Simulation summary

SCAN predicts that Cs4Mg2Cd2As3P in Fmm2 (remark: doubtful: it includes the strain energy of another functional's geometry) has an E_mix (ref. Cs2MgCdP2 and Cs2MgCdAs2, both P-4m2) of 1.672 meV per atom.